Computed values

Within r²SCAN+rVV10, tetragonal (P42/nmc) Hf0.5Zr0.5O2 with Se on 6.25% of the anion sites (stress-free, one quasi-random Hf16Zr16O60Se4 cell) (remark: this method missed its lab check; the tetragonal cell is distorted, and is tetragonal only on average; linear only in small fields) is found to have a direction-averaged clamped-strain static permittivity of 42.4, an ε_min^S (static, smallest principal value) of 21.1, a middle eigenvalue of the static dielectric tensor at fixed strain of 45.8 and a highest principal static k value at fixed strain of 60.4.

Within PBEsol, charge-compensated Nd-doped tetragonal HfO2 (P42/nmc) with Nd on 6.25% of cation sites and vacancies on 1.56% of O sites (on a (001) polar-phase template at 0% epitaxial strain, in its own energetically favored orientation, one Hf30Nd2O63 quasirandom configuration) (remark: the same calculation in r2SCAN+rVV10 missed its lab check; the tetragonal cell is distorted, and is tetragonal only on average) is found to have a direction-averaged clamped-strain static permittivity of 30.6, a static ε^S33 in the film frame, with the fourfold axis in the film plane of 29.9, an ε_min^S (static, smallest principal value) of 26.0, a middle eigenvalue of the static dielectric tensor at fixed strain of 29.6 and a highest principal static k value at fixed strain of 36.3.

perovskite BaTiO3:La,Ga (4 La_Ba + 4 Ga_Ti per 8 f.u.) (one SQS, stress-free, space group Cc, pseudocubic axes a ≤ b ≤ c, single domain at 0 K and fixed strain) was studied in LDA (remark: the same calculation in r2SCAN+rVV10 missed its lab check), where its mean static relative permittivity equals 63.0, its a-axis static dielectric constant equals 63.0, its static εr along b equals 63.0 and its static dielectric tensor component εcc equals 62.9.

Within r²SCAN+rVV10, monoclinic (P21/c) HfO2 with Se on 6.25% of the anion sites (stress-free, Hf32O60Se4 cell) is found to have a direction-averaged clamped-strain static permittivity of 20.2, an ε_min^S (static, smallest principal value) of 16.9, a middle eigenvalue of the static dielectric tensor at fixed strain of 20.9 and a highest principal static k value at fixed strain of 22.7.

Within HSE06, polar orthorhombic (Pca21) Hf0.25Zr0.75O2 with Ga on 12.5% of the cation sites and compensating vacancies on 3.12% of the O sites (zero stress, one Zr21Hf7Ga4O62 special quasirandom structure (SQS)) (remark: the polar phase is strongly distorted) is found to have a direction-averaged clamped-strain static permittivity of 26.8, a static dielectric constant along the long a axis at fixed strain of 20.1, a b-axis static k value at fixed strain of 27.3 and a κ along the polar axis c (static, fixed strain) of 33.2.

Ga- and P-codoped o-Hf0.5Zr0.5O2 (Pca2₁), Ga at 6.25% and P at 6.25% of the cation sublattice (zero stress, one Hf14Zr14Ga2P2O64 special quasirandom structure (SQS)) was studied in r²SCAN+rVV10, where its direction-averaged clamped-strain static permittivity equals 24.0, its static dielectric constant along the long a axis at fixed strain equals 19.7, its b-axis static k value at fixed strain equals 24.1 and its κ along the polar axis c (static, fixed strain) equals 28.2.

Ge- and Sn-codoped o-ZrO2 (Pca2₁), Ge at 6.25% and Sn at 6.25% of the cation sublattice (zero stress, one Zr28Ge2Sn2O64 special quasirandom structure (SQS)) was studied in LDA, where its direction-averaged clamped-strain static permittivity equals 27.0, its static dielectric constant along the long a axis at fixed strain equals 20.0, its b-axis static k value at fixed strain equals 27.9 and its κ along the polar axis c (static, fixed strain) equals 32.9.

Zr-site-substituted BaZrO3 in the perovskite structure (4 Sn per 8 f.u.) (one stress-free quasi-random supercell, space group: P42/mmc, pseudocubic axes: a ≤ b ≤ c, single domain, temperature: 0 K, strain: fixed) was studied in r²SCAN+rVV10 with PBEsol's Born charges and ε∞ (remark: this method missed its lab check), where its mean static relative permittivity equals 26.6, its a-axis static dielectric constant equals 26.4, its static εr along b equals 26.4 and its static dielectric tensor component εcc equals 27.0.

Sc- and H-doped o-Hf0.5Zr0.5O2 (Pca2₁), Sc on 6.25% of cation sites and H on 3.12% of anion sites (zero stress, one Hf15Zr15Sc2O62H2 special quasirandom structure (SQS)) was studied in r²SCAN, where its direction-averaged clamped-strain static permittivity equals 23.1, its static dielectric constant along the long a axis at fixed strain equals 20.1, its b-axis static k value at fixed strain equals 24.5 and its κ along the polar axis c (static, fixed strain) equals 24.8.

Within PBEsol, polar orthorhombic (Pca21) ZrO2 with Tb on 18.8% of the cation sites and compensating vacancies on 4.69% of the O sites (zero stress, one Zr26Tb6O61 special quasirandom structure (SQS)) (remark: the polar phase is strongly distorted; a more distorted form of the stress-free polar phase is lower) is found to have a direction-averaged clamped-strain static permittivity of 29.6, a static dielectric constant along the long a axis at fixed strain of 24.4, a b-axis static k value at fixed strain of 28.3 and a κ along the polar axis c (static, fixed strain) of 36.0.

Within PBEsol, monoclinic (P21/c) HfO2 with Y on 6.25% of the cation sites and H on 3.12% of the anion sites (stress-free, one quasi-random Hf30Y2O62H2 cell) is found to have a direction-averaged clamped-strain static permittivity of 17.8, an ε_min^S (static, smallest principal value) of 14.8, a middle eigenvalue of the static dielectric tensor at fixed strain of 18.4 and a highest principal static k value at fixed strain of 20.1.

Within HSE06, Al,Cl-codoped t-Hf0.5Zr0.5O2 (P42/nmc) with 6.25% Al on the cation sublattice and 3.12% Cl on the anion sublattice (zero stress, one Hf15Zr15Al2O62Cl2 special quasirandom structure (SQS)) (remark: the same calculation in r2SCAN+rVV10 missed its lab check; the tetragonal cell is distorted, and is tetragonal only on average; the cell is held, and may deform if free) is found to have a direction-averaged clamped-strain static permittivity of 53.1, an ε_min^S (static, smallest principal value) of 18.4, a middle eigenvalue of the static dielectric tensor at fixed strain of 55.9 and a highest principal static k value at fixed strain of 84.9.

Within PBEsol, perovskite BaTiO3:Zn,La (1 Zn_Ti + 2 La_Ba per 8 f.u.) (Cm symmetry, lowest in energy of the configurations tested, zero-stress cell, axes apc ≤ bpc ≤ cpc, single domain at constant strain and 0 K) (remark: the same calculation in r2SCAN+rVV10 missed its lab check; the cell is polar, so this may be a frozen ferroelectric's response) is found to have a mean static relative permittivity of 151, an a-axis static dielectric constant of 344, a static εr along b of 54.3 and a static dielectric tensor component εcc of 54.3.

Within r²SCAN+rVV10 with PBEsol's Born charges and ε∞, the anatase polymorph of TiO2 with 1 Zn and 2 Ta incorporated substitutionally at Ti sites for every 16 formula units (lowest-energy config. found, stress = 0, SG P-4m2, ideal anatase axes, a ≤ b, single domain, const. strain, T = 0 K) (remark: this method missed its lab check) is found to have a mean static relative permittivity of 45.5, an a-axis static dielectric constant of 56.0, a static εr along b of 56.0 and a static dielectric tensor component εcc of 24.5.

Within r²SCAN, ZrO2:Nd (6.25 cat%) in the monoclinic P21/c phase with compensating V_O on 1.56% of sites (on a (001) polar-phase template at 0% epitaxial strain, in its own energetically favored orientation, one Zr30Nd2O63 quasirandom configuration) (remark: not checked against measurements) is found to have a direction-averaged clamped-strain static permittivity of 20.6, a static εzz at fixed strain, z along the film normal, the long axis along z and the twofold axis normal to z of 17.4, an average high-frequency dielectric constant ε∞ of 4.83, an ε_min^S (static, smallest principal value) of 17.1, a middle eigenvalue of the static dielectric tensor at fixed strain of 22.2 and a highest principal static k value at fixed strain of 22.6.

Within r²SCAN, Hf0.5Zr0.5O2 in the polar orthorhombic (Pca2₁) phase with anion-site N (3.12%) and compensating vacancies on 1.56% of the O sites ((111) film, -2% biaxial strain, one Hf16Zr16O61N2 SQS) (remark: not checked against measurements) is found to have a direction-averaged clamped-strain static permittivity of 22.5, a static dielectric constant normal to the film at fixed strain of 23.8, an average high-frequency dielectric constant ε∞ of 4.96, a static dielectric constant along the long a axis at fixed strain of 19.7, a b-axis static k value at fixed strain of 23.5 and a κ along the polar axis c (static, fixed strain) of 24.4.

Within LDA, t-phase HfO2 (space group P42/nmc) with 3.12 cation% Ba and 3.12 cation% Mo (zero stress, one Hf30BaMoO64 special quasirandom structure (SQS)) (remark: the same calculation in r2SCAN+rVV10 missed its lab check; the tetragonal cell is distorted, and is tetragonal only on average; linear only in small fields; functionals disagree widely) is found to have a direction-averaged clamped-strain static permittivity of 74.8, an ε_min^S (static, smallest principal value) of 21.3, a middle eigenvalue of the static dielectric tensor at fixed strain of 58.8 and a highest principal static k value at fixed strain of 144.3.

Within HSE06, monoclinic (P21/c) Hf0.5Zr0.5O2 with Mg on 6.25% of the cation sites and Ta on 12.5% of the cation sites (stress-free, one quasi-random Hf13Zr13Ta4Mg2O64 cell) is found to have a direction-averaged clamped-strain static permittivity of 18.8, an ε_min^S (static, smallest principal value) of 15.8, a middle eigenvalue of the static dielectric tensor at fixed strain of 19.4 and a highest principal static k value at fixed strain of 21.3.

polar orthorhombic (Pca21) ZrO2 with Al on 3.12% of the cation sites and V on 3.12% of the cation sites (stress-free, one quasi-random Zr30AlVO64 cell) was studied in r²SCAN+rVV10, where its direction-averaged clamped-strain static permittivity equals 28.7, its static dielectric constant along the long a axis at fixed strain equals 23.6, its b-axis static k value at fixed strain equals 30.7 and its κ along the polar axis c (static, fixed strain) equals 31.8.

perovskite SrZrO3 with 1 substitutional Sr_Zr and 1 V_O in 8 formula units (lowest-energy config. found, stress = 0, SG P1, pseudocubic a ≤ b ≤ c, single domain, 0 K, const. strain) was studied in r²SCAN+rVV10 with PBEsol's Born charges and ε∞ (remark: this method missed its lab check; the cell is polar, so this may be a frozen ferroelectric's response), where its mean static relative permittivity equals 32.1, its a-axis static dielectric constant equals 30.4, its static εr along b equals 34.1 and its static dielectric tensor component εcc equals 31.7.

Within LDA, Y- and Cl-doped o-Hf0.5Zr0.5O2 (Pca2₁), Y on 6.25% of cation sites and Cl on 3.12% of anion sites (zero stress, one Hf15Zr15Y2O62Cl2 special quasirandom structure (SQS)) is found to have a direction-averaged clamped-strain static permittivity of 23.0, a static dielectric constant along the long a axis at fixed strain of 20.4, a b-axis static k value at fixed strain of 24.8 and a κ along the polar axis c (static, fixed strain) of 23.8.

the Ruddlesden–Popper (RP) compound Ba4Zr3O10 ((001) film at -2% biaxial strain, space group Cmce, the ideal Ruddlesden-Popper cell's axes a ≤ b, single domain at 0 K and fixed strain) was studied in LDA (remark: not checked against measurements; the Ruddlesden-Popper cell can't hold tilts that may lower it), where its mean static relative permittivity equals 33.5, its out-of-plane ε(0) equals 28.9, its a-axis static dielectric constant equals 35.8, its static εr along b equals 35.8 and its static dielectric tensor component εcc equals 28.9.

Within r²SCAN+rVV10 with PBEsol's Born charges and ε∞, rock-salt MgO with 2 Ti for Mg and 4 Li for Mg in 16 formula units (lowest arrangement found, stress-free, space group C2/m, pseudocubic axes a ≤ b ≤ c, single domain at 0 K and fixed strain) (remark: this method missed its lab check; r2SCAN+rVV10 misses the rise in permittivity seen in real (Be,Mg)O films) is found to have a mean static relative permittivity of 14.4, an a-axis static dielectric constant of 14.1, a static εr along b of 14.1 and a static dielectric tensor component εcc of 15.0.

Within r²SCAN+rVV10 with PBEsol's Born charges and ε∞, perovskite BaTiO3:Nd,Al (4 Nd_Ba + 4 Al_Ti per 8 f.u.) (one SQS, stress-free, space group Cc, pseudocubic axes a ≤ b ≤ c, single domain at 0 K and fixed strain) (remark: this method missed its lab check) is found to have a mean static relative permittivity of 61.5, an a-axis static dielectric constant of 54.4, a static εr along b of 54.4 and a static dielectric tensor component εcc of 75.8.

Within r²SCAN+rVV10, Sn-doped monoclinic HfO2 (P21/c) with 6.25% of cation sites substituted (on a (001) polar-phase template at 0% epitaxial strain, in its own energetically favored orientation, one Hf30Sn2O64 quasirandom configuration) (remark: not checked against measurements) is found to have a direction-averaged clamped-strain static permittivity of 17.2, a static εzz at fixed strain, z along the film normal, the long axis along z and the twofold axis normal to z of 14.6, an average high-frequency dielectric constant ε∞ of 4.60, an ε_min^S (static, smallest principal value) of 14.2, a middle eigenvalue of the static dielectric tensor at fixed strain of 18.4 and a highest principal static k value at fixed strain of 19.0.

m-phase HfO2 (P21/c) containing aluminum at 6.25% and tungsten at 3.12% of all cations (zero stress, one Hf29Al2WO64 special quasirandom structure (SQS)) was studied in r²SCAN+rVV10, where its direction-averaged clamped-strain static permittivity equals 17.9, its ε_min^S (static, smallest principal value) equals 14.7, its middle eigenvalue of the static dielectric tensor at fixed strain equals 18.6 and its highest principal static k value at fixed strain equals 20.4.

Within PBEsol, (K, Ta) co-doped Ruddlesden-Popper Sr4Ti3O10 (1 K on Sr sites and 1 Ta on Ti sites per 2 formula units) (lowest-energy arrangement found, stress-free, space group C2, axes of the ideal Ruddlesden-Popper cell with a ≤ b, single domain at 0 K, clamped strain) (remark: the same calculation in r2SCAN+rVV10 missed its lab check; the cell is polar, so this may be a frozen ferroelectric's response) is found to have a mean static relative permittivity of 96.5, an a-axis static dielectric constant of 131, a static εr along b of 134 and a static dielectric tensor component εcc of 24.5.

tetragonal (P42/nmc) Hf0.75Zr0.25O2 doped with 3.12 at.% Ge (cation basis) (zero stress, one Hf23Zr8GeO64 special quasirandom structure (SQS)) was studied in PBEsol (remark: the same calculation in r2SCAN+rVV10 missed its lab check; functionals disagree widely), where its direction-averaged clamped-strain static permittivity equals 60.9, its ε_min^S (static, smallest principal value) equals 19.4, its middle eigenvalue of the static dielectric tensor at fixed strain equals 79.4 and its highest principal static k value at fixed strain equals 83.9.

Within r²SCAN+rVV10, Al,H-codoped t-ZrO2 (P42/nmc) with 3.12% Al on the cation sublattice and 1.56% H on the anion sublattice (zero stress, one Zr31AlO63H special quasirandom structure (SQS)) (remark: this method missed its lab check) is found to have a direction-averaged clamped-strain static permittivity of 44.5, an ε_min^S (static, smallest principal value) of 18.7, a middle eigenvalue of the static dielectric tensor at fixed strain of 56.3 and a highest principal static k value at fixed strain of 58.6.

polar orthorhombic (Pca21) HfO2 with La on 6.25% of the cation sites and H on 3.12% of the anion sites (stress-free, one quasi-random Hf30La2O62H2 cell) was studied in PBEsol, where its direction-averaged clamped-strain static permittivity equals 22.6, its static dielectric constant along the long a axis at fixed strain equals 20.1, its b-axis static k value at fixed strain equals 24.5 and its κ along the polar axis c (static, fixed strain) equals 23.2.

P21/c HfO2 with 12.5% La on the cation sublattice, 3.12% compensating vacancies on the O sublattice and sequential dopant filling of adjacent (010) cation planes (indexed in the polar cell) (supercell of Hf28La4O62, σij = 0 for all components) was studied in r²SCAN+rVV10, where its direction-averaged clamped-strain static permittivity equals 19.4, its ε_min^S (static, smallest principal value) equals 16.7, its middle eigenvalue of the static dielectric tensor at fixed strain equals 19.8 and its highest principal static k value at fixed strain equals 21.5.

m-phase Hf0.5Zr0.5O2 (P21/c) containing strontium at 3.12% and tungsten at 3.12% of all cations (zero stress, one Hf15Zr15SrWO64 special quasirandom structure (SQS)) was studied in r²SCAN+rVV10, where its direction-averaged clamped-strain static permittivity equals 19.4, its ε_min^S (static, smallest principal value) equals 15.7, its middle eigenvalue of the static dielectric tensor at fixed strain equals 20.4 and its highest principal static k value at fixed strain equals 22.0.